Simulation summary

compound, space group, case, method, remark, result
SiCl2N(C(CH3)(NCH3))(CH3) adsorbed on Ru/Si-terminated CsCl-type RuSi(110), -, -, rev-vdW-DF2, -, sum of net atomic Bader charges over the adsorbate -0.29 e; adsorption-induced work function change at a coverage of one adsorbate per 0.97 nm² -1.00 eV; wavenumber of the stiffest harmonic adsorbate mode 3082 cm-1
"SiCl₄ adsorbed on (112)-oriented, Si-terminated tetragonal MoSi₂ after prior adsorption of 12.1 O atoms/nm²", -, 1.24 nm² cell, rev-vdW-DF2, this method missed its lab check on clean surfaces; the surface itself rearranges; the layer has a lower arrangement that the search missed; may include a further rebuilding of the surface, ΔE_ads (negative for stable adsorption) -0.52 eV; adsorption energy difference from the bare surface (positive if weaker) -0.11 eV
an N vacancy near the interface of Si3N4 on the polar faces of GaN, -, "1.4 Å into the amorphous Si3N4 from interface 2, the N face, (000-1), of GaN against Si3N4, at a site bonded to 3 Si, Fermi level at the VBM of GaN, against N2 molecules", HSE, one site in one model; not converged with the cell's size; not checked against measurements, E_f (q = -1) 5.51 eV
MoCl₅/Mo(111) adsorption system, -, -, r²SCAN+rVV10//rev-vdW-DF2, "the same calculation in rev-vdW-DF2 missed its lab check; some starts fell apart, so it may be short-lived", "ΔE_ads (negative for stable adsorption) -7.53 eV; formation energy relative to Mo(s), HCl(g) and H₂(g) -8.30 eV"
β-Si₃N₄(0001) slab capped with 6.0 OH/nm² and 6.0 NH/nm², -, "etch step (*N)2(*NH)Si(OH) + HF(g) + NH3(g) → (*N)(*NH)SiF(OH) + *NH + NH3(g) (HF breaking the Si-N back bond (to *N), with NH3 as the proton's relay), 1.50 nm² cell", r²SCAN+rVV10, "the surface is metastable, as it has a lower form", "shift in the out-of-plane dipole per cell relative to the pre-step surface (positive toward vacuum, after reaction and loss of any volatile product) 0.18 e Å"
(001) slab in vacuum with 6 cation layers cleaved from bulk θ-Al₂O₃ (space group C2/m), -, "indexed on a 11.8 × 2.9 × 5.6 Å cell, bare", r²SCAN+rVV10, the same calculation in HSE06 missed its lab check; it may have no barrier to the lower form; only metastable; the k-mesh can miss a band edge, average bulk-referenced IP of the two surfaces 8.16 eV
polar orthorhombic (Pca21) Hf0.5Zr0.5O2, -, "(111) film at -2% biaxial strain, one quasi-random Hf16Zr16O64 cell, uniform polarization reversal through the tetragonal structure", r²SCAN+rVV10, not checked against measurements, activation barrier for ferroelectric switching 54.4 meV per formula unit; spontaneous polarization P_s (half the switched charge along c) 58.0 μC/cm2; spontaneous polarization in the film thickness direction 34.6 μC/cm2
amorphous InGaZnO4 with 6.9 OH per nm², -, "N atom (bonded to 2 C and Hf, and to Ga of the surface) of intact adsorbed HfCp(NMe2)3, coverage 0.86 per nm²", PBEsol ΔSCF on r²SCAN+rVV10 geometries, "not checked against measurements; one small patch, and a learned potential made the glass; the surface is metastable, as it has a lower form", shift in N 1s core-electron binding energy (CEBE) from N coordinated to 2 C and one Hf in an isolated HfCp(NMe2)3 molecule 0.21 eV
"Hf₀.₅Zr₀.₅O₂ with the monoclinic P21/c structure, Mg acceptors on 3.12% of the cation sublattice, O-site vacancies (1.56%) providing charge compensation", -, "clamped to the polar phase's (001) plane at -2% biaxial strain, in its own lowest orientation, one quasi-random Zr16Hf15MgO63 cell", LDA, not checked against measurements, relative energy with respect to the ferroelectric Pca2_1 film -29.1 meV per formula unit
La at Hf's lattice site in an m-HfO₂(010) stack between W(110) electrodes, -, "2.6 Å from the electrode's outer plane at interface 1, at a site bonded to 5 O, 9.4×10¹³ per cm²", HSE, one site in one model; a hybrid's energy for a metal is a doubtful reference; not checked against measurements, defect formation energy with E_F fixed at the electrode's Fermi level and bulk dhcp La and hcp Hf as reservoirs -0.04 eV
α-quartz silica, "P3₂21, No. 154", "Auᵢ, in its lowest form at each charge", HSE, the supercell may bias an open shell's anisotropy; not checked against measurements, "sensitivity of the defect formation energy to biaxial tensile strain in the (001) plane, charge state +2, electron chemical potential at the VBM -49 meV/%; strain derivative of the defect formation energy for uniaxial stress along [100] (tensile strain positive), charge state +2, E_F at the VBM, minimum over defect orientations -39 meV/%; formation energy change per unit tensile strain under [100] uniaxial stress, highest value over orientations, q = +2, E_F at the valence band maximum 7 meV/%"
Ge(100)-2×1 with both atoms of every dimer capped by a single H, -, "reaction Ge-H* + MoO2Cl2 → Ge-MoO2Cl* + HCl (ligand exchange on a hydrogen-ended surface), 1.28 nm² cell", transition-state theory on rev-vdW-DF2//r²SCAN+rVV10, not checked against measurements, log10 of the rate constant in s⁻¹ from the adsorbed state at 300 °C 4.2; log10 of the rate constant in s⁻¹ from the adsorbed state at 400 °C 5.5
the gas-phase dissociation GaHEt → GaH + C2H5, -, -, PBE0-D3(BJ)//ωB97X-D3(BJ), not checked against measurements, bond cleavage energy at 0 K 1.30 eV
ruthenium aluminide (RuAl), "Pm-3m, No. 221", C bound to the Al vacancy, PBEsol on rescaled r²SCAN geometries, "not checked against measurements; the lone vacancy reconstructs, with one Ru atom moved from its own site to a site of Al", log10 of the vacancy concentration per host atom required to trap 50% of the C at 100 °C -15.9; log10 of the vacancy concentration per host atom required to trap 50% of the C at 400 °C -8.8; log10 of the vacancy concentration per host atom required to trap 50% of the C at 800 °C -5.5
orthorhombic Hf₀.₅Zr₀.₅O₂(100) film on an amorphous SiO₂ substrate, -, Si atom (bonded to 3 O at 1.64 to 1.73 Å and 1 Hf at 2.83 Å; 1.3 Å from the defect's centre; 0.4 Å into the amorphous SiO2 from the interface) at an O vacancy (charge -1; spin moment 1 μB; 0.3 Å into the orthorhombic Hf0.5Zr0.5O2 from the interface) in a stack, PBEsol ΔSCF on HSE06 geometries, atoms' shifts narrowly missed their lab check; one small model of the interface; the alloy is an ordered stand-in; the frozen core made Si's shifts 12% too large in test molecules, "Si 2p binding energy shift due to initial-state effects, relative to the line averaged over the interior of the amorphous SiO₂ before the defect is introduced -1.09 eV; screening contribution to the Si 2p binding-energy shift with respect to the average inside the a-SiO₂ without the defect -1.19 eV"
amorphous oxide with a metal composition of In:Ga:Zn = 3:1:2, -, "Zn atom (bonded to 6 O; to 4 O without the defect; 2.42 Å from the defect) at interstitial H (charge +1; as a hydroxyl; nearest metals Zn at 2.4 Å, In at 2.5 Å, Ga at 2.6 Å, Ga at 2.9 Å and In at 2.9 Å)", r²SCAN, "not checked against measurements; a learned potential made the glass; includes a lasting rearrangement of the glass; without the cell's charged background, about 0.2 eV higher per unit of positive charge; with the core hole its sign may differ", initial-state Zn 1s binding energy relative to the average for zinc in the defect-free film -0.20 eV; initial-state Zn 1s core-level binding energy shift relative to the same atom in the defect-free structure -0.35 eV
4H-silicon carbide, "P6₃mc, No. 186", "Fe_Si, 4H polytype, charge 0, spin 2, on the hexagonal site of Si, about Cs symmetry, nucleus: Si with 4 C at 1.87 to 1.89 Å, 3.1 Å from the atom with the most spin, mean of 4 alike", PBEsol on HSE06 geometries, the isotropic part lacks core polarization, Si-29 contact hyperfine constant -8.93 MHz; A_dip(²⁹Si) (A∥ = A_iso + 2A_dip) -0.91 MHz
the reaction Ru(chd)(CO)3* → Ru(chd)(CO)2* + CO* on Ru(0001), -, "chd: 1,3-cyclohexadiene", harmonic transition-state theory on r²SCAN+rVV10//rev-vdW-DF2, the same calculation in rev-vdW-DF2 missed its lab check on barriers, "log10 k_f(200 °C) in s⁻¹ 10.7; log10 k_f(300 °C) in s⁻¹ 11.2; log10 k_f(400 °C) in s⁻¹ 11.5; log10 of the reverse rate constant in s⁻¹ at 300 °C, per site at unit coverages 5.3; log10 of the reactive sticking coefficient at 300 °C 0.0"
"Hf₀.₅Zr₀.₅O₂ with the monoclinic P21/c structure, Sr acceptors on 3.12% of the cation sublattice, O-site vacancies (1.56%) providing charge compensation", -, "clamped to the polar phase's (001) plane at -2% biaxial strain, in its own lowest orientation, one quasi-random Zr16Hf15SrO63 cell", r²SCAN+rVV10, -, effective coordination number of oxygen 3.3; average bond length of O 2.115 Å
Ti-doped polar orthorhombic Hf₀.₅Zr₀.₅O₂ (Pca2₁) with Ti on 18.8% of cation sites, -, "stress-free, one quasi-random Hf13Zr13Ti6O64 cell", r²SCAN+rVV10, "not checked against measurements; uncertain, as one strain is very soft", "Hill-averaged bulk modulus 136 GPa; Hill average of the shear modulus, μ_H 96 GPa"
O vacancy that has trapped two H in amorphous In–Zn oxide of composition In:Zn = 1:1, -, mean over sites, r²SCAN, a learned potential made the glass; not checked against measurements, "reaction energy per H atom for vacancy filling by H₂ gas (negative if favourable), vacancy charge 0 empty and 0 filled, E_F at the conduction band minimum 0.31 eV; reaction energy per H atom for vacancy filling by H₂ gas (negative if favourable), vacancy charge +2 empty and 0 filled, E_F at the conduction band minimum 0.76 eV"
the gas-phase dissociative electron attachment e⁻ + RuMeF2 → RuMeF⁻ + F, -, -, B2GP-PLYP-D3(BJ)//ωB97X-D3(BJ), not checked against measurements; a structure keeps a stray imaginary mode, reaction threshold energy from thermochemistry at 0 K 2.84 eV
Hf-doped wurtzite AlN with Hf on 6.25% of cation sites and charge-compensating vacancies on 2.08% of cation sites, -, "(0001) film at 0% biaxial strain, one quasi-random Al44Hf3N48 cell", LDA, the same calculation in r2SCAN+rVV10 missed its lab check, square of the thickness-mode electromechanical coupling factor k_t 10.8 %
the reaction Ti(N(CH3)2)2(C2H5)Cl* + H* → Ti(N(CH3)2)2Cl* + C2H6* on Al-terminated Al3Ti(110), -, -, r²SCAN+rVV10//rev-vdW-DF2, this method puts whole depositions too far uphill, reaction energy at infinite separation of the adsorbed species -0.68 eV